First-principles data

crystal & symmetry & system & functional & remark & result \\
\hline
CsCl-type MgSc & - & -0.8% uniaxial strain along [110] & GGA-PBE & - & cell volume per atom 23 Å³/atom \\
CoCu & P-6m2, #187 & +1% uniaxial strain along [11-20] & CHGNet 0.3.0 (machine-learned potential) & - & cell volume per atom 11 Å³/atom \\
yttrium orthoniobate & P-4m2, #115 & at 4 GPa & GGA-PBEsol & doubtful & hole effective mass (harmonic mean over directions) 1.370 m₀ \\
NbWS3Te & Pmm2 & +2.4% uniaxial strain along [001], other dimensions held & PBE+D3(BJ) & - & mean distance to the closest neighbouring atom 2.477 Å; shortest Te–neighbor distance in the first coordination shell 2.724 Å; first-shell Te bond distance (max.) 2.791 Å \\